HSE06 gives an indium substitutional on magnesium (In_Mg) in antiperovskite MgCo3C (25% In doping) (remark: doubtful: the cells may be in different spin or electronic states, so their differences needn't come from the stated change) a density of states within about 0.4 eV of the Fermi level of 0.442 states/eV per atom, a spin polarisation near the Fermi level of -66.95 %, a net spin moment of the cell of 19.21 μB and a largest spin moment on one atom of 1.742 μB.
HSEsol gives a strontium substitutional on cesium (Sr_Cs) in Cs2KNiF6 (space group Fm-3m, No. 225) (substituted fraction x = 1/8) a density of states within about 0.4 eV of the Fermi level of 0.070 states/eV per atom, a spin polarisation near the Fermi level of -100 %, a net spin moment of the cell of 7 μB and a largest spin moment on one atom of 2.077 μB.
r2SCAN gives a neutral ruthenium monovacancy (V_Ru) in LaRu2GeN (space group Cmcm, No. 63) (supercell size: 30 atoms) a density of states within about 0.4 eV of the Fermi level of 0.527 states/eV per atom.
HISS predicts that Ag substituting for Mg in MgCu2 (space group P63/mmc) (1 in 12) has a density of states within about 0.4 eV of the Fermi level of 0.274 states/eV per atom.
r2SCAN+rVV10 predicts that neutral antisite sulfur on the selenium sublattice (S_Se) (next to 2 Nb and 1 Pd) in PdNb2S2Se4 (space group C2/m, No. 12) (supercell size: 27 atoms) has a density of states within about 0.4 eV of the Fermi level of 0.172 states/eV per atom.
OFR2 gives a manganese substitutional on cobalt (Mn_Co) in CoPdP (space group P4/nmm, No. 129) (substituted fraction x = 1/8) a density of states within about 0.4 eV of the Fermi level of 0.399 states/eV per atom.
r2SCAN gives a gold substitutional on rhodium (Au_Rh) in Mg2RhAl3 (space group R-3m, No. 166) (substituted fraction x = 1/4) (remark: doubtful) a density of states within about 0.4 eV of the Fermi level of 0.324 states/eV per atom.
r2SCAN predicts that Ir2Co3Ag (space group Pmm2, No. 25) has a density of states within about 0.4 eV of the Fermi level of 1.000 states/eV per atom, a spin polarisation near the Fermi level of -40.12 % and a largest spin moment on one atom of 2.001 μB.
HSE06 gives a bismuth substitutional on cadmium (Bi_Cd) in Yb2CdS4 (space group I41/amd, No. 141) (substituted fraction x = 1/4) (remark: doubtful) a density of states within about 0.4 eV of the Fermi level of 0.638 states/eV per atom.
HSE06 gives a gadolinium substitutional on titanium (Gd_Ti) (3-fold site) in Ti8C5 (space group R-3m, No. 166) (substituted fraction x = 1/16) a density of states within about 0.4 eV of the Fermi level of 0.366 states/eV per atom, a spin polarisation near the Fermi level of -0.23 %, a net spin moment of the cell of 7.796 μB and a largest spin moment on one atom of 7.069 μB.
optPBE-vdW predicts that Pt2Au13 (space group P-1) has a density of states within about 0.4 eV of the Fermi level of 0.315 states/eV per atom.
PBEsol predicts that a neutral Zr vacancy in Zr2Ru3In (space group P4/mmm) (24-atom cell) has a density of states within about 0.4 eV of the Fermi level of 0.744 states/eV per atom.
HSE06 gives a gallium substitutional on indium (Ga_In) in YScInAl (space group P4mm, No. 99) (substituted fraction x = 1/8) a density of states within about 0.4 eV of the Fermi level of 0.438 states/eV per atom.
vdW-DF-C09 gives Sc3Rh7P4 (space group C2/m, No. 12) a density of states within about 0.4 eV of the Fermi level of 0.535 states/eV per atom.
optPBE-vdW predicts that Pd2Ga2Al (space group P-3m1, No. 164) has a density of states within about 0.4 eV of the Fermi level of 0.268 states/eV per atom.
r2SCAN gives Cu substituting for Co in Fe2CoGe (space group F-43m) (12.5% Cu) a density of states within about 0.4 eV of the Fermi level of 0.518 states/eV per atom, a spin polarisation near the Fermi level of -18.23 %, a net spin moment of the cell of 44.26 μB and a largest spin moment on one atom of 2.818 μB.
PBEsol gives a tungsten substitutional on bismuth (W_Bi) (9-fold site) in Ba7Bi3O2 (space group I4/mmm, No. 139) (substituted fraction x = 1/6) a density of states within about 0.4 eV of the Fermi level of 0.445 states/eV per atom.
LDA predicts that Ti2Ag (space group I4/mmm, No. 139) has a density of states within about 0.4 eV of the Fermi level of 0.865 states/eV per atom.
r2SCAN+D3(BJ) gives Hf2TaS5Te (space group P3m1, No. 156) a density of states within about 0.4 eV of the Fermi level of 0.324 states/eV per atom.
r2SCAN gives La3Ga4Cl (space group I4/mcm, No. 140) a density of states within about 0.4 eV of the Fermi level of 0.349 states/eV per atom.
HISS predicts that La2Mn3RhP4 (space group P-4m2, No. 115) has a density of states within about 0.4 eV of the Fermi level of 0.426 states/eV per atom.
r2SCAN predicts that AuAgPd2In2 (space group Cm, No. 8) has a density of states within about 0.4 eV of the Fermi level of 0.337 states/eV per atom.
LDA predicts that PdNi7 (space group Fm-3m) has a density of states within about 0.4 eV of the Fermi level of 1.629 states/eV per atom, a spin polarisation near the Fermi level of -57.52 % and a largest spin moment on one atom of 0.683 μB.
HSE06 gives a platinum substitutional on iridium (Pt_Ir) in Ca2IrRh3 (space group R-3m, No. 166) (substituted fraction x = 1/4) a density of states within about 0.4 eV of the Fermi level of 0.517 states/eV per atom.
PBEsol gives the neutral carbon interstitial (C_i) in NbIrCo4 (space group F-43m, No. 216) (supercell size: 24 atoms) a density of states within about 0.4 eV of the Fermi level of 1.334 states/eV per atom, a spin polarisation near the Fermi level of -33.44 %, a net spin moment of the cell of 15.68 μB and a largest spin moment on one atom of 1.181 μB.
OFR2 predicts that an iron substitutional on platinum (Fe_Pt) (site 2 of 4) in PtSeTe (space group P3m1, No. 156) (6.25% Fe doping) has a density of states within about 0.4 eV of the Fermi level of 0.353 states/eV per atom, a spin polarisation near the Fermi level of -6.42 %, a net spin moment of the cell of 0.728 μB and a largest spin moment on one atom of 0.956 μB.
HSEsol predicts that a sulfur substitutional on nitrogen (S_N) (site 2 of 2) in TaWN (space group P31m, No. 157) (substituted fraction x = 1/9) has a density of states within about 0.4 eV of the Fermi level of 0.373 states/eV per atom.
r2SCAN gives TiTaAlN (space group P-6m2, No. 187) a density of states within about 0.4 eV of the Fermi level of 0.415 states/eV per atom.
HSEsol gives a zinc substitutional on silicon (Zn_Si) (site 3 of 3) in ordered PdGe0.25Si0.75 (space group Pm, No. 6) (substituted fraction x = 1/12) a density of states within about 0.4 eV of the Fermi level of 0.210 states/eV per atom.
r2SCAN predicts that Nb substituting for Ti (site 2 of 4) in Ti4Cu3Al (space group P4mm) (1 in 16) has a density of states within about 0.4 eV of the Fermi level of 0.535 states/eV per atom.
r2SCAN gives PtNi2Si3 (space group R3m, No. 160) a density of states within about 0.4 eV of the Fermi level of 0.391 states/eV per atom.
HSE06 predicts that a tellurium substitutional on antimony (Te_Sb) in ordered Ga0.5Al0.5Sb (space group C222, No. 21) (6.25% Te doping) has a density of states within about 0.4 eV of the Fermi level of 0.319 states/eV per atom.